Relaxed structures from a DFT study of Zr on Al's site next to interstitial H in Al2O3 (R-3c)

They can include metastable forms and reference structures, such as a clean host or a free molecule. Learned potentials proposed many of the starting structures, and made any amorphous part.

A periodic cell (Al75HO114Zr, charge +2), relaxed in HSE06:
191
Lattice="4.7529 10.9763 -4.3267 7.1293 -9.6043 -4.3267 -11.8822 -1.372 -4.3267" pbc="T T T"
O -0.704 -1.486 -11.887
O 1.659 0.109 -11.891
O -0.929 1.357 -11.898
Al 0.01 -0.002 -11.053
Al 0.011 -2.744 -10.572
Al -2.369 1.369 -10.57
Al 2.356 1.388 -10.574
O -1.641 -2.861 -9.753
O -1.652 -5.376 -9.742
O -3.827 -4.131 -9.739
O 0.928 -4.116 -9.74
O 3.108 -2.853 -9.736
O -4.026 -1.252 -9.732
O 0.74 -1.263 -9.734
O -1.452 -0.009 -9.742
O 3.315 -0.012 -9.726
O -4.025 1.26 -9.741
O 0.728 1.254 -9.731
O 5.451 1.253 -9.686
O -1.65 2.859 -9.741
O 3.099 2.858 -9.729
O -3.83 4.124 -9.74
O 0.914 4.093 -9.739
O -1.637 5.393 -9.734
Al -4.763 -5.493 -8.915
Al 0.002 -5.478 -8.897
Al -2.373 -1.387 -8.915
Al 2.377 -1.381 -8.887
Al -4.745 2.747 -8.903
Al -0.006 2.733 -8.895
Al 4.738 2.773 -8.876
Al -2.332 6.944 -8.945
Al 7.121 -1.374 -8.665
Al -4.762 -8.246 -8.415
Al -2.372 -4.135 -8.417
Al 2.38 -4.123 -8.418
Al -4.747 0.006 -8.421
Al 0.013 -0.007 -8.421
Al 9.558 -0.009 -8.376
Al 4.724 0.055 -8.363
Al -2.38 4.135 -8.429
Al 2.372 4.121 -8.413
Al -4.747 8.232 -8.423
O -0.938 -9.587 -7.565
O -3.118 -8.346 -7.567
O -5.506 -6.771 -7.588
O -0.745 -6.73 -7.562
O -3.308 -5.51 -7.581
O 1.452 -5.487 -7.578
O -5.478 -4.247 -7.588
O -0.721 -4.232 -7.578
O 4.028 -4.234 -7.58
O -3.095 -2.667 -7.618
O 1.67 -2.634 -7.576
O -0.891 -1.393 -7.587
O 3.863 -1.372 -7.594
O -5.673 -1.346 -7.574
O -3.084 -0.104 -7.591
O 1.661 -0.114 -7.577
O -5.485 1.476 -7.551
O -0.716 1.475 -7.576
O 4.007 1.509 -7.554
O 8.76 1.455 -7.595
O 6.2 2.747 -7.568
O -3.297 2.754 -7.589
O 1.449 2.754 -7.562
O -5.48 4.007 -7.576
O -0.735 3.986 -7.576
O 4.02 4.017 -7.565
O 8.771 3.989 -7.568
O -7.851 5.601 -7.575
O -3.091 5.612 -7.573
O 1.65 5.613 -7.56
O -0.858 6.831 -7.571
O -5.663 6.861 -7.576
O -3.083 8.122 -7.571
O 6.41 -2.652 -7.543
O 8.59 -1.355 -7.545
O 6.376 -0.114 -7.542
Al -2.359 1.386 -6.757
Al 0.017 8.213 -6.817
Al -7.155 -6.872 -6.736
Al -2.384 -6.862 -6.724
Al 2.364 -6.839 -6.727
Al -4.776 -2.757 -6.713
Al 0.036 -2.771 -6.739
Al 4.738 -2.757 -6.72
Al 9.522 -2.746 -6.723
Al -7.175 1.387 -6.75
Al 2.366 1.378 -6.724
Al 7.124 1.388 -6.722
Al 0.008 5.403 -6.729
Al -4.756 5.491 -6.742
Al 4.777 5.483 -6.731
Al -2.467 9.629 -6.707
Al -4.781 -5.587 -6.324
Al -7.209 -1.412 -6.315
Al -2.273 -1.405 -6.325
Al -4.765 2.778 -6.275
Al -2.418 6.797 -6.264
Al 2.325 -9.534 -6.199
Al -0.01 -5.488 -6.245
Al 4.748 -5.498 -6.245
Al 2.379 -1.367 -6.249
Al 0.006 2.729 -6.25
Al -9.528 2.753 -6.246
Al 4.742 2.754 -6.237
Al 2.453 6.857 -6.239
Al 7.136 6.87 -6.249
Al 7.128 -1.376 -6.138
O -3.849 -1.64 -5.556
O -6.244 -2.708 -5.515
O 0.701 6.885 -5.499
O -1.516 8.274 -5.499
O 0.819 9.51 -5.488
O 3.098 -8.118 -5.391
O 0.915 -6.851 -5.397
O 5.665 -6.874 -5.408
O -1.659 -5.592 -5.399
O 3.104 -5.605 -5.409
O 7.839 -5.6 -5.418
O -4.025 -4.142 -5.427
O -8.773 -3.993 -5.414
O 0.743 -4.012 -5.413
O 5.473 -4.008 -5.416
O -1.425 -2.769 -5.41
O 3.299 -2.745 -5.421
O -8.812 -1.483 -5.416
O 0.734 -1.487 -5.416
O 5.474 -1.483 -5.394
O -6.573 0.111 -5.438
O -1.649 0.107 -5.409
O 3.1 0.119 -5.428
O -8.625 1.4 -5.401
O -3.787 1.443 -5.433
O 0.918 1.372 -5.407
O 5.672 1.38 -5.414
O -6.407 2.624 -5.404
O -1.627 2.637 -5.404
O 3.092 2.644 -5.405
O -4.022 4.237 -5.419
O 5.482 4.229 -5.401
O 0.727 4.257 -5.406
O -1.439 5.48 -5.4
O 3.301 5.491 -5.401
O 5.485 6.748 -5.41
O 3.112 8.355 -5.379
H -4.623 -4.011 -4.663
Zr -4.751 -0.2 -4.715
Al 4.748 -8.234 -4.557
Al 2.385 -4.121 -4.57
Al -9.518 0.004 -4.57
Al 0.006 -0.008 -4.571
Al 4.74 0.017 -4.585
Al -2.389 4.105 -4.566
Al 2.379 4.121 -4.56
Al 4.777 8.227 -4.557
Al -2.352 -4.099 -4.545
Al 2.37 -6.857 -4.078
Al 0.023 -2.749 -4.101
Al 4.747 -2.743 -4.081
Al -7.18 1.416 -4.071
Al -2.337 1.395 -4.077
Al 2.36 1.38 -4.092
Al -0.034 5.447 -4.055
Al 4.756 5.492 -4.088
O 1.651 -2.862 -3.25
O 3.986 -1.253 -3.288
O 4.001 1.268 -3.27
O 1.631 5.406 -3.272
O 1.657 -5.376 -3.242
O -0.909 -4.111 -3.237
O 3.832 -4.116 -3.249
O -3.074 -2.837 -3.189
O -0.704 -1.265 -3.25
O -3.264 0.009 -3.189
O 1.45 0.004 -3.25
O -5.535 1.275 -3.192
O -0.721 1.253 -3.234
O -3.114 2.848 -3.247
O 1.635 2.87 -3.249
O -0.934 4.096 -3.238
O 3.816 4.132 -3.247
O -5.529 -1.281 -3.109
Al 2.353 -1.38 -2.414
Al -2.294 -1.347 -2.39
Al -0.002 2.738 -2.394
Al 0.018 0.005 -1.919
O 0.914 -1.376 -1.084
O -1.662 -0.133 -1.068
O 0.718 1.483 -1.076

A periodic cell (Al75HO114Zr), relaxed in HSE06:
191
Lattice="4.7529 10.9763 -4.3267 7.1293 -9.6043 -4.3267 -11.8822 -1.372 -4.3267" pbc="T T T"
O -0.729 -1.483 -11.899
O 1.641 0.112 -11.903
O -0.924 1.374 -11.897
Al -0.001 0.002 -11.061
Al 0.001 -2.738 -10.581
Al -2.379 1.369 -10.571
Al 2.373 1.372 -10.574
O -1.645 -5.367 -9.738
O -3.834 -4.118 -9.737
O 0.923 -4.109 -9.738
O -1.645 -2.854 -9.747
O 3.107 -2.842 -9.742
O -4.031 -1.265 -9.72
O 0.736 -1.261 -9.739
O 5.475 -1.269 -9.72
O -1.438 -0.004 -9.749
O 3.298 0.001 -9.733
O -4.02 1.258 -9.72
O 0.731 1.258 -9.734
O 5.48 1.255 -9.729
O -1.647 2.855 -9.737
O 3.106 2.854 -9.732
O -3.836 4.119 -9.747
O 0.922 4.099 -9.735
O -1.66 5.375 -9.738
Al -4.76 -5.486 -8.893
Al 0.006 -5.479 -8.895
Al -2.373 -1.371 -8.923
Al 2.381 -1.368 -8.895
Al 7.13 -1.37 -8.886
Al -4.757 2.746 -8.922
Al 0.001 2.737 -8.893
Al 4.754 2.742 -8.886
Al -2.389 6.861 -8.895
Al -4.76 -8.234 -8.41
Al -2.372 -4.126 -8.423
Al 2.384 -4.114 -8.419
Al 0.009 -0.007 -8.421
Al 4.759 -0.002 -8.403
Al 9.503 0.007 -8.403
Al -2.372 4.125 -8.423
Al 2.38 4.11 -8.41
Al -4.76 8.238 -8.419
Al -4.753 0 -8.285
O -0.944 -9.605 -7.555
O -3.115 -8.344 -7.565
O -5.489 -6.757 -7.568
O -0.748 -6.73 -7.563
O -3.303 -5.495 -7.577
O 1.457 -5.487 -7.577
O -5.491 -4.25 -7.575
O -0.722 -4.233 -7.577
O 4.029 -4.222 -7.576
O -3.091 -2.647 -7.596
O 1.662 -2.637 -7.576
O 6.404 -2.631 -7.57
O -5.724 -1.469 -7.615
O -0.884 -1.397 -7.579
O 3.832 -1.372 -7.572
O 8.584 -1.368 -7.57
O -2.997 -0.107 -7.615
O 1.653 -0.115 -7.576
O 6.403 -0.109 -7.56
O -0.704 1.486 -7.575
O 4.028 1.481 -7.57
O 8.774 1.484 -7.56
O -5.54 1.575 -7.615
O 1.465 2.741 -7.568
O 6.209 2.74 -7.56
O -3.293 2.762 -7.596
O -5.479 4.049 -7.579
O -0.72 4.003 -7.577
O 4.024 4.001 -7.57
O 8.773 4.002 -7.57
O -7.857 5.605 -7.576
O -3.104 5.607 -7.577
O 1.653 5.59 -7.565
O -0.928 6.833 -7.563
O -5.678 6.874 -7.576
O -3.107 8.121 -7.577
Al -7.141 -6.864 -6.734
Al -2.391 -6.86 -6.722
Al 2.372 -6.846 -6.714
Al -4.741 -2.798 -6.745
Al 0.028 -2.767 -6.735
Al 4.754 -2.744 -6.734
Al 9.507 -2.733 -6.734
Al -7.183 1.387 -6.745
Al -2.337 1.41 -6.745
Al 2.384 1.364 -6.734
Al 7.129 1.372 -6.681
Al -4.749 5.524 -6.735
Al 0.006 5.475 -6.722
Al 4.751 5.486 -6.734
Al -2.388 9.594 -6.714
H -4.753 0 -6.489
Al -4.764 -5.524 -6.251
Al -7.197 -1.42 -6.3
Al -2.303 -1.407 -6.3
Al 2.38 -1.377 -6.254
Al -9.532 2.771 -6.251
Al -4.761 2.825 -6.3
Al 0.035 2.752 -6.251
Al 7.123 6.858 -6.254
Al 2.376 -9.604 -6.232
Al -0.005 -5.492 -6.246
Al 4.754 -5.486 -6.247
Al 7.127 -1.37 -6.244
Al 4.755 2.744 -6.244
Al -2.372 6.858 -6.246
Al 2.377 6.857 -6.247
O 3.098 -8.118 -5.402
O 0.916 -6.852 -5.393
O 5.67 -6.862 -5.406
O -1.65 -5.607 -5.407
O 3.104 -5.601 -5.406
O 7.841 -5.592 -5.408
O -4.035 -4.082 -5.396
O -8.786 -4.007 -5.411
O 0.738 -4.015 -5.415
O 5.476 -4.007 -5.408
O -1.427 -2.77 -5.417
O 3.292 -2.751 -5.412
O -6.201 -2.736 -5.405
O -3.891 -1.706 -5.404
O -8.815 -1.496 -5.417
O 0.733 -1.49 -5.411
O 5.468 -1.497 -5.422
O -6.662 0.106 -5.404
O -1.661 0.114 -5.405
O 3.103 0.107 -5.42
O -8.648 1.419 -5.396
O 0.927 1.363 -5.411
O 5.672 1.378 -5.393
O -3.707 1.599 -5.404
O -6.399 2.621 -5.405
O 3.103 2.634 -5.41
O -1.578 2.663 -5.396
O 0.741 4.237 -5.409
O 5.475 4.245 -5.422
O -4.018 4.266 -5.417
O -1.45 5.491 -5.407
O 3.297 5.493 -5.408
O 0.727 6.751 -5.406
O 5.476 6.756 -5.412
O 3.102 8.344 -5.406
O 0.925 9.607 -5.402
Zr -4.753 0 -4.764
Al 4.75 -8.233 -4.56
Al -2.371 -4.131 -4.569
Al 2.377 -4.123 -4.568
Al -9.522 0.001 -4.569
Al 0.004 -0.011 -4.569
Al 4.752 -0.004 -4.596
Al -2.368 4.129 -4.569
Al 2.381 4.12 -4.567
Al 4.746 8.235 -4.568
Al 2.371 -6.866 -4.076
Al -4.738 -2.83 -4.061
Al -0.003 -2.753 -4.092
Al 4.741 -2.75 -4.094
Al -7.212 1.401 -4.061
Al -2.311 1.428 -4.061
Al 2.365 1.372 -4.096
Al 0.002 5.494 -4.083
Al 4.753 5.5 -4.094
O 3.984 -1.281 -3.253
O 1.448 -0.003 -3.25
O 4.006 1.255 -3.27
O 1.645 2.863 -3.25
O 1.648 -5.378 -3.245
O -0.918 -4.123 -3.249
O 3.826 -4.119 -3.249
O -3.093 -2.875 -3.228
O 1.638 -2.866 -3.249
O -5.478 -1.336 -3.199
O -0.728 -1.263 -3.25
O -3.234 0.04 -3.199
O -5.548 1.295 -3.199
O -0.702 1.268 -3.237
O -3.095 2.875 -3.228
O -0.916 4.124 -3.239
O 3.817 4.136 -3.248
O 1.645 5.387 -3.242
Al -2.363 -1.376 -2.387
Al 2.342 -1.386 -2.409
Al 0.007 2.756 -2.395
Al -0.002 0.005 -1.919
O 0.906 -1.377 -1.088
O -1.64 -0.112 -1.066
O 0.721 1.488 -1.08

A periodic cell (Al75HO114Zr, charge -1, net moment 1 μB), relaxed in HSE06:
191
Lattice="4.7529 10.9763 -4.3267 7.1293 -9.6043 -4.3267 -11.8822 -1.372 -4.3267" pbc="T T T"
O -0.728 -1.485 -11.896
O 1.637 0.111 -11.902
O -0.924 1.376 -11.895
Al -0.002 0.002 -11.061
Al 0.004 -2.739 -10.581
Al -2.38 1.369 -10.568
Al 2.373 1.373 -10.576
O -1.641 -2.853 -9.753
O -1.433 -0.005 -9.752
O -3.836 4.123 -9.754
O -1.65 -5.36 -9.74
O -3.837 -4.12 -9.741
O 0.922 -4.105 -9.734
O 3.108 -2.841 -9.741
O -4.029 -1.268 -9.719
O 0.738 -1.262 -9.739
O 5.47 -1.272 -9.707
O 3.295 0.001 -9.73
O -4.016 1.262 -9.718
O 0.734 1.257 -9.733
O 5.479 1.253 -9.717
O -1.642 2.856 -9.742
O 3.107 2.854 -9.731
O 0.924 4.094 -9.738
O -1.661 5.371 -9.74
Al -4.763 -5.485 -8.894
Al 0.003 -5.48 -8.895
Al -2.376 -1.372 -8.923
Al 2.383 -1.369 -8.893
Al 7.129 -1.367 -8.884
Al -4.753 2.749 -8.921
Al 0.003 2.737 -8.894
Al 4.756 2.741 -8.884
Al -2.385 6.861 -8.894
Al -4.761 -8.234 -8.413
Al -2.371 -4.128 -8.428
Al 2.385 -4.117 -8.42
Al 0.008 -0.009 -8.42
Al 4.763 0 -8.401
Al 9.501 0.009 -8.4
Al -2.369 4.128 -8.428
Al 2.383 4.113 -8.413
Al -4.76 8.239 -8.419
Al -4.755 0.004 -8.204
O -3.122 -8.344 -7.562
O -5.49 -6.758 -7.57
O -0.746 -6.733 -7.565
O -3.301 -5.5 -7.583
O 1.458 -5.486 -7.572
O -5.488 -4.254 -7.577
O -0.721 -4.235 -7.578
O 4.029 -4.22 -7.577
O -3.083 -2.655 -7.617
O 1.664 -2.638 -7.574
O 6.404 -2.632 -7.57
O -5.736 -1.494 -7.63
O -0.875 -1.402 -7.579
O 3.831 -1.371 -7.57
O 8.585 -1.369 -7.569
O -2.968 -0.107 -7.625
O 1.653 -0.115 -7.575
O 6.403 -0.109 -7.552
O -0.697 1.49 -7.577
O 4.027 1.481 -7.568
O 8.774 1.485 -7.552
O -5.558 1.607 -7.634
O 1.47 2.743 -7.569
O 6.208 2.741 -7.552
O -3.286 2.771 -7.619
O -0.714 4.01 -7.584
O 4.023 4.002 -7.569
O 8.774 4.005 -7.569
O -5.477 4.057 -7.58
O -7.856 5.604 -7.577
O -3.1 5.609 -7.578
O 1.656 5.59 -7.564
O -0.925 6.843 -7.565
O -5.677 6.873 -7.574
O -3.112 8.121 -7.571
O -0.953 -9.602 -7.549
Al -7.141 -6.863 -6.735
Al -2.387 -6.863 -6.728
Al 2.369 -6.853 -6.712
Al -4.734 -2.794 -6.744
Al 0.029 -2.768 -6.734
Al 4.754 -2.744 -6.733
Al 9.508 -2.731 -6.735
Al -7.184 1.383 -6.73
Al -2.333 1.422 -6.745
Al 2.386 1.364 -6.732
Al 7.128 1.372 -6.653
Al -4.746 5.518 -6.734
Al 0.006 5.485 -6.729
Al 4.751 5.487 -6.733
Al -2.389 9.598 -6.713
H -4.778 0.016 -6.519
Al -4.763 -5.527 -6.252
Al 4.751 -5.486 -6.251
Al -7.172 -1.403 -6.273
Al -2.307 -1.411 -6.299
Al 2.38 -1.376 -6.252
Al -9.539 2.776 -6.252
Al -4.763 2.8 -6.29
Al 0.046 2.759 -6.251
Al 2.376 6.86 -6.251
Al 7.122 6.862 -6.254
Al 2.377 -9.608 -6.245
Al -0.004 -5.495 -6.247
Al 7.126 -1.366 -6.24
Al 4.758 2.744 -6.239
Al -2.37 6.863 -6.248
O 3.095 -8.117 -5.391
O 5.667 -6.863 -5.407
O 0.914 -6.846 -5.381
O -1.649 -5.606 -5.407
O 3.104 -5.6 -5.405
O 7.831 -5.59 -5.413
O -4.036 -4.105 -5.394
O -8.787 -4.01 -5.407
O 0.742 -4.016 -5.415
O 5.473 -4.008 -5.408
O -6.208 -2.753 -5.405
O -1.417 -2.775 -5.419
O 3.291 -2.751 -5.412
O -3.878 -1.752 -5.447
O -8.823 -1.502 -5.416
O 0.736 -1.488 -5.408
O 5.463 -1.5 -5.425
O -6.728 0.126 -5.41
O -1.656 0.107 -5.401
O 3.103 0.106 -5.421
O -8.68 1.439 -5.391
O 0.932 1.363 -5.413
O 5.668 1.38 -5.39
O -3.649 1.644 -5.44
O -6.412 2.642 -5.407
O 3.101 2.638 -5.413
O -1.545 2.678 -5.393
O 0.748 4.246 -5.412
O -4.02 4.27 -5.419
O 5.474 4.253 -5.428
O -1.449 5.493 -5.409
O 3.297 5.497 -5.407
O 0.727 6.755 -5.406
O 5.476 6.759 -5.413
O 3.103 8.342 -5.405
O 0.926 9.606 -5.39
Zr -4.73 0.014 -4.756
Al 4.747 -8.235 -4.558
Al -2.379 -4.125 -4.574
Al 2.379 -4.123 -4.567
Al -9.515 0.007 -4.573
Al 0 -0.007 -4.566
Al 4.752 -0.001 -4.586
Al -2.367 4.121 -4.577
Al 2.384 4.123 -4.566
Al 4.746 8.234 -4.567
Al 2.37 -6.868 -4.074
Al -4.741 -2.794 -4.076
Al -0.001 -2.752 -4.092
Al 4.742 -2.742 -4.091
Al -7.19 1.39 -4.077
Al -2.336 1.417 -4.065
Al 2.366 1.373 -4.096
Al 0 5.496 -4.087
Al 4.757 5.496 -4.091
O 3.828 -4.116 -3.251
O 4.001 1.258 -3.279
O 1.637 2.865 -3.257
O 1.649 -5.375 -3.245
O -0.917 -4.123 -3.249
O -3.093 -2.873 -3.23
O 1.64 -2.864 -3.248
O -5.494 -1.34 -3.172
O -0.723 -1.266 -3.245
O 3.982 -1.281 -3.249
O 1.447 -0.001 -3.249
O -5.564 1.301 -3.168
O -0.706 1.267 -3.239
O -3.096 2.879 -3.227
O -0.917 4.129 -3.238
O 3.811 4.137 -3.249
O 1.643 5.39 -3.243
O -3.207 0.045 -3.149
Al -2.363 -1.375 -2.384
Al 2.349 -1.38 -2.406
Al 0.001 2.754 -2.401
Al -0.003 0.005 -1.918
O 0.905 -1.379 -1.087
O 0.72 1.488 -1.08
O -1.63 -0.115 -1.048

A periodic cell (Al75HO114Zr, charge +2), relaxed in DD-r2SCAN (32.2% exact exchange):
191
Lattice="4.7188 10.8976 -4.2966 7.0782 -9.5354 -4.2966 -11.797 -1.3622 -4.2966" pbc="T T T"
O -0.701 -1.474 -11.805
O 1.644 0.108 -11.808
O -0.923 1.348 -11.816
Al 0.009 -0.002 -10.975
Al 0.01 -2.724 -10.5
Al -2.353 1.36 -10.498
Al 2.337 1.378 -10.501
O -1.64 -5.338 -9.674
O -3.801 -4.102 -9.671
O 0.92 -4.086 -9.672
O -1.629 -2.84 -9.685
O 3.085 -2.831 -9.667
O 0.734 -1.254 -9.667
O -3.998 -1.243 -9.664
O -1.444 -0.009 -9.673
O 3.289 -0.011 -9.658
O 0.722 1.246 -9.663
O -3.996 1.252 -9.672
O -1.638 2.839 -9.673
O 3.076 2.837 -9.661
O -3.803 4.095 -9.672
O 0.906 4.064 -9.671
O -1.625 5.356 -9.665
O 5.413 1.245 -9.619
Al -4.73 -5.453 -8.852
Al -2.356 -1.378 -8.852
Al -2.315 6.894 -8.879
Al 0.002 -5.439 -8.834
Al 2.359 -1.371 -8.825
Al -4.712 2.728 -8.84
Al -0.007 2.714 -8.832
Al 4.703 2.752 -8.813
Al 7.07 -1.363 -8.603
Al -4.729 -8.187 -8.357
Al -2.355 -4.106 -8.36
Al 2.362 -4.093 -8.359
Al -4.713 0.007 -8.364
Al 0.012 -0.007 -8.363
Al -2.364 4.106 -8.371
Al 2.354 4.093 -8.355
Al -4.715 8.173 -8.365
Al 9.487 -0.008 -8.32
Al 4.691 0.053 -8.308
O -3.072 -2.649 -7.567
O -0.933 -9.517 -7.512
O -3.098 -8.285 -7.513
O -5.467 -6.723 -7.534
O -0.741 -6.681 -7.509
O -3.284 -5.47 -7.528
O 1.442 -5.447 -7.525
O -5.44 -4.214 -7.534
O -0.716 -4.201 -7.526
O 3.999 -4.203 -7.527
O 1.658 -2.616 -7.523
O 6.363 -2.633 -7.49
O -0.884 -1.382 -7.535
O 3.835 -1.362 -7.54
O -5.63 -1.334 -7.516
O 8.528 -1.345 -7.492
O -3.064 -0.103 -7.535
O 1.648 -0.112 -7.524
O 6.33 -0.113 -7.489
O 8.696 1.445 -7.542
O -5.447 1.465 -7.497
O -0.712 1.464 -7.523
O 3.978 1.497 -7.502
O -3.273 2.735 -7.537
O 1.439 2.734 -7.51
O 6.155 2.728 -7.515
O -5.442 3.979 -7.523
O -0.731 3.958 -7.523
O 3.99 3.989 -7.512
O 8.707 3.961 -7.515
O -7.796 5.561 -7.523
O -3.071 5.571 -7.519
O 1.635 5.573 -7.507
O -5.623 6.812 -7.523
O -0.856 6.783 -7.513
O -3.063 8.066 -7.516
Al 0.016 8.154 -6.767
Al -7.104 -6.822 -6.688
Al -2.368 -6.812 -6.676
Al 2.347 -6.789 -6.679
Al 0.036 -2.751 -6.691
Al -4.739 -2.739 -6.665
Al 4.703 -2.736 -6.671
Al 9.453 -2.726 -6.676
Al -7.125 1.377 -6.702
Al -2.342 1.377 -6.708
Al 2.349 1.368 -6.677
Al 7.072 1.378 -6.674
Al 0.005 5.364 -6.681
Al 4.742 5.444 -6.683
Al -4.723 5.453 -6.694
Al -2.451 9.561 -6.66
Al -4.748 -5.547 -6.28
Al -7.159 -1.4 -6.271
Al -2.254 -1.396 -6.281
Al 2.309 -9.466 -6.156
Al 4.713 -5.458 -6.202
Al -0.01 -5.448 -6.202
Al 2.362 -1.357 -6.206
Al -9.461 2.735 -6.204
Al 0.006 2.71 -6.207
Al 4.708 2.734 -6.195
Al -4.731 2.759 -6.231
Al -2.402 6.75 -6.22
Al 2.434 6.806 -6.197
Al 7.085 6.822 -6.205
Al 7.076 -1.365 -6.097
O -6.198 -2.684 -5.471
O -3.814 -1.638 -5.514
O 0.694 6.837 -5.459
O -1.507 8.216 -5.456
O 3.076 -8.06 -5.353
O 0.907 -6.802 -5.359
O 5.623 -6.824 -5.371
O -1.647 -5.551 -5.361
O 3.082 -5.564 -5.371
O 7.782 -5.558 -5.38
O -3.995 -4.114 -5.391
O -8.709 -3.964 -5.375
O 0.738 -3.984 -5.375
O 5.433 -3.979 -5.378
O -1.413 -2.749 -5.373
O 3.274 -2.725 -5.382
O -8.75 -1.472 -5.378
O 0.729 -1.475 -5.378
O 5.435 -1.47 -5.355
O -6.535 0.111 -5.401
O -1.638 0.105 -5.371
O 3.078 0.118 -5.389
O -8.568 1.392 -5.363
O -3.759 1.437 -5.395
O 0.91 1.363 -5.369
O 5.631 1.37 -5.375
O -6.362 2.606 -5.366
O -1.614 2.62 -5.366
O 3.07 2.626 -5.368
O -3.994 4.207 -5.38
O 0.722 4.227 -5.369
O 5.442 4.198 -5.363
O -1.431 5.442 -5.362
O 3.276 5.451 -5.364
O 5.445 6.701 -5.372
O 0.812 9.441 -5.448
O 3.088 8.294 -5.343
Zr -4.72 -0.203 -4.688
H -4.586 -3.976 -4.635
Al 4.705 0.018 -4.551
Al 4.713 -8.174 -4.524
Al -2.336 -4.068 -4.513
Al 2.368 -4.091 -4.537
Al -9.452 0.004 -4.537
Al 0.006 -0.007 -4.538
Al -2.372 4.077 -4.533
Al 2.362 4.091 -4.528
Al 4.741 8.168 -4.525
Al 2.353 -6.807 -4.051
Al 0.023 -2.73 -4.073
Al 4.713 -2.723 -4.053
Al 2.342 1.37 -4.065
Al 4.721 5.453 -4.06
Al -7.132 1.407 -4.044
Al -2.321 1.386 -4.049
Al -0.034 5.409 -4.028
O 3.958 -1.244 -3.262
O 1.644 -5.337 -3.219
O -0.903 -4.081 -3.214
O 3.805 -4.086 -3.225
O -3.054 -2.818 -3.167
O 1.639 -2.84 -3.227
O -0.699 -1.257 -3.227
O -3.24 0.009 -3.166
O 1.44 0.004 -3.227
O -0.717 1.244 -3.211
O -5.497 1.266 -3.171
O 3.971 1.26 -3.249
O -3.092 2.828 -3.224
O 1.622 2.849 -3.228
O -0.927 4.068 -3.215
O 3.788 4.103 -3.225
O 1.619 5.368 -3.248
O -5.491 -1.274 -3.085
Al 2.336 -1.369 -2.395
Al -2.278 -1.339 -2.374
Al -0.003 2.718 -2.377
Al 0.017 0.005 -1.906
O 0.905 -1.366 -1.076
O -1.651 -0.131 -1.062
O 0.712 1.472 -1.068
